Calculated properties

Calculations on an O atom (bonded to 2 In and 2 Zn; 3.15 Å from the defect) at an O vacancy (charge 0; the missing O was bonded to 4 Zn; nearest metals Zn at 1.6 Å, Zn at 1.8 Å, Zn at 1.8 Å, Zn at 2.2 Å and Zn at 2.7 Å) in amorphous indium zinc oxide with an atomic In:Zn ratio of 1:5 with LAK on r2SCAN geometries (remark: such values missed their lab check; a learned potential made the glass; it may ionize in a larger cell) yield a C_Q (e²qQ/h) of ¹⁷O of -2.57 MHz. Calculations on Ir diffusion via vacancies in RuAl (space group #221) (Al-site substitutional–vacancy pair, vacancy also on the Al site) with r2SCAN (remark: in the lowest pair an atom of Ru has filled the Al vacancy and left its own site empty) yield a net atomic charge of Ir from Bader analysis, lowest-energy state of -0.60 e, an Ir magnetic moment in the lowest-energy configuration of 0.18 μB, a relaxation volume in the lowest-energy state of -0.9 Å3, a closest Ir-Ru contact in the lowest-energy structure of 2.55 Å and a closest Ir-Al contact in the lowest-energy structure of 2.84 Å. With transition-state theory on HSE06-D3(BJ)//r2SCAN+rVV10 with a ωB97M-V cluster correction, we obtain for the reaction O-H* + Si2Cl6 → O-Si(SiCl3)Cl2* + HCl (first ligand exchange; SiCl3 = trichlorosilyl) on α-quartz SiO2(10-10) with 7.6 vicinal silanols per nm² (simulation cell of area 1.31 nm²) (remark: r2SCAN+rVV10 missed its lab check on barriers) a common logarithm of the reaction rate in s⁻¹ per open site under 1 Torr of reactant gas at 100 °C of -1.5, a common logarithm of the reaction rate in s⁻¹ per open site under 1 Torr of reactant gas at 200 °C of -1.3, a common logarithm of the reaction rate in s⁻¹ per open site under 1 Torr of reactant gas at 300 °C of -1.2, a common logarithm of the reaction rate in s⁻¹ per open site under 1 Torr of reactant gas at 400 °C of -1.1, a lg(k/s⁻¹) for passage over the barrier from the adsorbed state at 100 °C of 3.0 and a lg(k/s⁻¹) for passage over the barrier from the adsorbed state at 200 °C of 4.8. Calculations on the etch reaction CrF3(s) + 3 Hacac(g) → Cr(acac)3(g) + 3 HF(g) of CrF3(s) (space group R-3c) with HSE06-D3(BJ)//r2SCAN+rVV10 (remark: only r2SCAN+rVV10 has a lab check's verdict) yield an overall reaction energy, normalised to the number of atoms removed of 1.12 eV. With r2SCAN, we obtain for BeTe (space group #216) (shear plane (111), shear direction [11-2], remaining stresses zero) a frequency of the softest non-translational phonon mode in a small supercell under 38.5% shear strain (negative values denote imaginary modes) of 1.94 THz. With r2SCAN+rVV10 on rescaled rev-vdW-DF2 geometries, we obtain for outward migration of atomic oxygen at the silicon-terminated (10-12) surface of TaSi2 (4.9 oxygen adatoms per square nanometer (5 per cell), all left on the surface but the most weakly bound, which reaches its best buried site no deeper than 2.15 Å from its best site 2.15 to 4.3 Å down) (remark: not checked against measurements; not the effective barrier, as the route passes a lower minimum that would trap the atom) a transition-state energy relative to the initial state, excluding zero-point energy of 0.40 eV. Calculations on Si3Ge:O (P-4m2, [O] = 7.5×10²⁰ cm⁻³, 2.08% of Si sites) (chemically ordered alloy, neutral supercell dopants, site coordinated by 2 Si + 2 Ge, host r2SCAN lattice constants, mm2 site symmetry, SOC neglected) with LAK on r2SCAN geometries (remark: not checked against measurements) yield a computed VBM-referenced mean energy of the in-gap impurity band (IB) of 0.78 eV, a computed in-gap impurity band minimum (energy above the VBM) of 0.61 eV, a computed upper edge of the in-gap impurity band relative to the VBM of 1.07 eV, a fractional occupancy f of the in-gap impurity band of 0.0 %, an O-projected weight of the in-gap impurity band of 1 % and a total projected weight of the in-gap impurity states on O's neighbors of 51 %. Calculations on a Zn atom (bonded to 4 O; 2.45 Å from the defect) at interstitial H (charge -1; as H on metal; nearest metals Zn at 1.6 Å, Zn at 1.7 Å, Zn at 2.4 Å, Zn at 2.4 Å and Zn at 3.0 Å) in amorphous gallium zinc oxide with an atomic Ga:Zn ratio of 1:5 with r2SCAN (remark: such values missed their lab check; a learned potential made the glass; usually not the lowest form at this charge) yield a ⁶⁷Zn quadrupole coupling constant (C_Q) of 36.4 MHz and an asymmetry parameter η of the electric field gradient tensor of 0.14. With transition-state theory with Eckart tunneling on PBE0-D3(BJ)//ωB97X-D3(BJ), we obtain for the vapor-phase conversion of ReCl5 to Re(N(CH3)2)Cl4 by ligand exchange with SiH3N(CH3)2 (byproduct SiH3Cl) (remark: not checked against measurements; overstated, as the saddle lies below the reactants; strong spin-orbit coupling is left out) a decadic logarithm of the reaction rate constant in cm³ per molecule per second at 100 °C in the high-pressure limit of -15.8, a decadic logarithm of the reaction rate constant in cm³ per molecule per second at 200 °C in the high-pressure limit of -15.9, a decadic logarithm of the reaction rate constant in cm³ per molecule per second at 300 °C in the high-pressure limit of -15.9 and a decadic logarithm of the reaction rate constant in cm³ per molecule per second at 400 °C in the high-pressure limit of -15.9. Calculations on the (Si_Hf–Al_Zr) defect complex in HfZrO4 (space group #7) (polar orthorhombic phase, Hf and Zr in alternate (001) planes, charge 0, spin 1/2, about C1 symmetry, nucleus: Al with 6 O at 1.91 to 2.12 Å, part of the defect, 4.34 Å from the atom with the most spin) with DD-PBE0 on HSE06 geometries (remark: a lower, rearranged state exists; the isotropic part lacks core polarization) yield a ²⁷Al isotropic hyperfine coupling constant of -0.21 MHz and an axial part b of the aluminum-27 hyperfine interaction (A∥ = A_iso + 2b) of 0.22 MHz. Calculations on a Cl atom (bonded to Al) of intact adsorbed AlCl3 on hydroxyl-covered wurtzite-type ZnO(0001) bearing 5.6 bridge-bonded OH groups per square nanometer (0.92 nm⁻² coverage) with r2SCAN ΔSCF on r2SCAN+rVV10 geometries (remark: not checked against measurements; the slab has an unscreened polarization field; partly dissociated, with a bond stretched by over 18%; at best metastable, as a reacted form is lower; a bond of the surface opens) yield an E_B(Cl 2p3/2) − E_B(Cl 2p3/2, Cl bonded to Al in AlCl3 gas) of -4.66 eV, an initial-state term of ΔE_B(Cl 2p3/2) relative to Cl attached to Al in AlCl3 gas of -3.57 eV and a Cl 2p3/2 core-level shift minus its initial-state part, relative to Cl bonded to Al in gas-phase AlCl3 of -1.09 eV. Calculations on the gas-phase formation of PtH2F4 and HF from PtHF5 and H2 by protonolysis with PBE0-D3(BJ)//ωB97X-D3(BJ) (remark: the same calculation in ωB97M-V missed its lab check on activation energies; DFT didn't confirm the whole path; a species has a lower, rearranged form; strong spin-orbit coupling is left out) yield a relative enthalpy of the triplet transition state for step 2 of 2 at 298 K (separated reactants = 0) of -119.9 kJ/mol. Calculations on V_O near the a-Y2O3/a-SiO2 interface (depth 3.7 Å in a-Y2O3 from interface 1, site with 3 Y bonds, Fermi level at the a-Y2O3 valence-band maximum, referenced to O2 molecules) with HSE06 (remark: one site in one model; not checked against measurements) yield a formation energy for a defect charge of +1 of 2.13 eV and a formation energy for a defect charge of 0 of 6.08 eV. With HSE06+D3(BJ)//r2SCAN+rVV10, we obtain for an isolated Ag atom on a WS2 monolayer under 3% in-plane biaxial tensile strain (remark: the same calculation in r2SCAN+rVV10 missed its lab check on metal adatoms) an E_ads (vs. isolated atom, negative = bound) of -0.716 eV. With HISS, we obtain for the (V_In–Sn_In) defect complex in bixbyite In2O3 (space group #206) (In sites with 6 O ligands, mean bond length 2.18 Å, and 6 O ligands, mean bond length 2.19 Å, net spin moment 1 μB when the charge is +1 and 0 μB when it is 0) (remark: one charge is never the lowest (negative U); the host also self-traps holes; such barriers missed their lab check, and real ones can be far lower) a hole capture barrier E_b (classical, CCD, initial charge state q = 0) of 0.12 eV and a Marcus-theory energy barrier to hole capture, initial charge 0 of 0.09 eV. With r2SCAN-D4//ωB97X-D3(BJ), we obtain for the product complex for the gas-phase ligand-exchange reaction WBr5 + AlCl3 → WBr4Cl + AlBrCl2 (multiplicity: doublet) (remark: not checked against measurements; strong spin-orbit coupling is left out) an enthalpy at 298 K with respect to the infinitely separated reactants of -93.6 kJ/mol. With RPBE//rev-vdW-DF2, we obtain for SiH2I2* → SiHI2* + H* on Co/Si-terminated CoSi(100) with 1.9 EtCp/nm² preadsorbed (A = 1.56 nm²) (remark: the clean surface's cell may differ in width; the clean surface's value is doubtful) a change in transition-state energy from the clean surface, with both energies relative to the gas of -0.13 eV. With rev-vdW-DF2, we obtain for AlH(CH3)2 adsorbed on Al/Ni-terminated NiAl(110) precovered with 3.2 PF3 per nm² (0.94 nm² cell) (remark: this method missed its lab check on clean surfaces) a binding energy to the surface (negative if bound) of -1.61 eV and an adsorption energy relative to that on the clean surface (positive = destabilized) of 0.17 eV. With HSE06, we obtain for I_Se in MgZn7Se8 (space group #216) (ordered alloy, 16e, Zn×4 at 2.47 Å on average) (remark: a further charge may be stable; this method missed its lab check) a maximum stable charge state, q_max of 1 e and a q_min (lowest stable charge state) of 0.00 e. Calculations on the gas-phase dissociative ionization e⁻ + TeCl(NHtBu) → Te(NHtBu) + Cl⁺ + 2 e⁻ with r2SCAN-D4//ωB97X-D3(BJ) (remark: not checked against measurements) yield a thermochemical reaction threshold ΔE(0 K) of 15.80 eV. Calculations on the N PKA in GaN (space group #186) (wurtzite phase, primary knock-on atom with 4 Ga nearest neighbors, 192-atom simulation cell, T = 0 K, initial velocity along [-1 0.57 0.43 0.55], 33° from the vector to a nearest neighbor, aimed 1.1 Å wide of the Ga atom 1.6 Å ahead, one 17.2 eV recoil event) with r2SCAN molecular dynamics yield a distance of the primary knock-on atom (PKA) from its initial position at 27.06 fs of 2.26 Å, a distance of the primary knock-on atom (PKA) from its initial position at 39.56 fs of 2.58 Å, a distance of the primary knock-on atom (PKA) from its initial position at 58.59 fs of 3.10 Å, a distance of the primary knock-on atom (PKA) from its initial position at 86.89 fs of 3.97 Å, a distance of the primary knock-on atom (PKA) from its initial position at 132.47 fs of 4.27 Å and a distance of the primary knock-on atom (PKA) from its initial position at 195.63 fs of 4.08 Å. Calculations on gaseous Co(OMe) (name: methoxocobalt) with binary-encounter-Bethe (BEB) theory on G0W0 levels//ωB97X-D3(BJ) (remark: not checked against measurements; a ground state's spin is unsure; spin-contaminated) yield a peak total electron-impact ionisation cross-section of 9.50 Å² and an electron energy E_max at peak ionization cross section of 92 eV. Calculations on the reaction Ti(N(CH3)2)2Cl2* → Ti(N(CH3)2)2Cl* + Cl* on Si/Ti-terminated Ti5Si3(0001) with harmonic transition-state theory on RPBE//rev-vdW-DF2 (remark: the program warned about an electronic state; the barrier may be far too high, as the path may not begin at the reactant's lowest pose; it probably has a faster way to split) yield a log10(k_1/s⁻¹), forward step, T = 200 °C of 6.8, a log10(k_1/s⁻¹), forward step, T = 300 °C of 7.8, a log10(k_1/s⁻¹), forward step, T = 400 °C of 8.5, a lg(k_rev/s⁻¹) at 300 °C, site-normalised, unit coverages of -3.8 and a common logarithm of the reaction probability per molecule striking the surface from the gas at 300 °C of -3.5. Calculations on Ta_i in InAl3P4 (space group #215) (chemically ordered alloy) with r2SCAN yield a Bader charge on Ta for defect charge state q = +4 of 1.45 e, a Bader charge on Ta for defect charge state q = +2 of 0.90 e, a Bader charge on Ta for defect charge state q = +1 of 0.66 e, a Bader charge on Ta for defect charge state q = 0 of 0.39 e and a Bader charge on Ta for defect charge state q = -1 of 0.14 e. With HSE06-D3(BJ)//r2SCAN+rVV10 with a CCSD(T) cluster correction, we obtain for the etch step (*Si)2(*SiH)Si• + Br2(g) → (*Si)2(*SiH)SiBr + Br(g) (the dangling bond taking Br from Br2) on Si(100)-(2×1):H with one H per dimer atom (in-plane cell area of 1.18 nm²) (remark: this method missed its lab check on barriers; its electronic state is in doubt; no saddle was found; semilocal DFT tends to lower or remove radicals' barriers) an overall E_a (max. rise from any state to a later one, incl. desorption) of 0.32 eV. Calculations on the reaction SiH3* + H* → SiH4(g) (recombinative desorption) at an adatom and the nearest rest atom (N-SiH3 and In-H) on InN(0001)-(2×2) with N_ad atoms on an otherwise H-covered surface (surface supercell of 1.30 nm²) with rev-vdW-DF2//r2SCAN+rVV10 (remark: r2SCAN+rVV10 missed its lab check on barriers; the reference surface relaxed to a lower form) yield a forward activation energy of 2.54 eV and a ΔE‡_rev (adsorbed products) of 0.02 eV. With DD-PBE0 on HSE06 geometries, we obtain for Ge on Si's site next to Ge on Si's site in β-Si3N4 (space group P63/m) (charge -1, spin 1/2, about C1 symmetry, nucleus: Ge with 4 N at 1.81 to 1.83 Å, part of the defect, 3.2 Å from the atom with the most spin) (remark: this charge is never the stable one) an e²qQ/h of ⁷³Ge of 20.6 MHz and a site spin magnetisation (Voronoi-cell integration) of 0.002 electrons. With HSE06, we obtain for Cl on O's site next to interstitial O in monoclinic ZrO2 (space group P21/c) (charge -2, spin 1/2, on the O site with 3 Zr at a mean 2.09 Å, about C1 symmetry, nucleus: Cl with 4 Zr at 2.46 to 2.79 Å and 6 O at 2.52 to 2.81 Å, part of the defect, 2.48 Å from the atom with the most spin) (remark: the isotropic part lacks core polarization; in a test radical the isotropic part was over 25% off the all-electron value) a ³⁵Cl isotropic hyperfine coupling constant of -3.81 MHz and an anisotropic HFCC b for ³⁵Cl (A∥ = a_iso + 2b) of -0.45 MHz. With r2SCAN, we obtain for an O atom (bonded to 3 In at 2.10 to 2.15 Å) in amorphous indium zinc oxide with an atomic In:Zn ratio of 2:1 (defect-free, melt-quenched sample 5) (remark: such values missed their lab check; a learned potential made the glass) a C_Q (e²qQ/h) of ¹⁷O of 3.25 MHz and an asymmetry parameter η of the electric field gradient tensor of 0.48. Calculations on the (O_i–Mg_Si) defect complex in 4H-SiC (space group #186) (4H polytype, charge -1, Cs symmetry, local vibrational mode: the highest of 2, mainly a stretch of C-O) with r2SCAN yield a harmonic ¹⁶O → ¹⁸O isotope shift for the defect O atom of -33.8 cm^-1 and a Δν_harm (¹²C→¹³C, one C at 1.36 Å from defect O) of -24.5 cm^-1. Calculations on aqueous complex formation ([Ce(C3H3O4)(OH)(H2O)6]^2+ + C3H2O4^2- = [Ce(C3H2O4)2(H2O)4] + 3 H2O) (ligand, in any protonation state: malonate) with ωB97M-V/C-PCM//B3LYP-D4 with no outer waters (remark: the same calculation in ωB97M-V/SMD missed its lab check) yield a log10 of the stability constant at 25 °C of 28.6. With optB88-vdW//rev-vdW-DF2, we obtain for the reaction IrCp(CO)2* → Ir(CO)2* + (Cp)* on Ir(211) precovered with 1.6 (Cp) per nm² (A = 1.82 nm²) (remark: the same calculation in rev-vdW-DF2 missed its lab check on clean surfaces' barriers; no saddle, and the path may rise further) a maximum energy along the proposed reaction path, relative to the adsorbed reactant of 0.20 eV and an E_a,app along the proposed path (gas-phase reactant as reference) of -4.40 eV.